First-principles data

PET-OMat-S (machine-learned potential) gives VSn2TaTe7Se in Pm (remark: doubtful: it includes the strain energy of another functional's geometry) an excess enthalpy over a mechanical mixture of P2/m VSn$_{2}$TaSe$_{8}$ and P2/m VSn$_{2}$TaTe$_{8}$ of 7.664 meV per atom.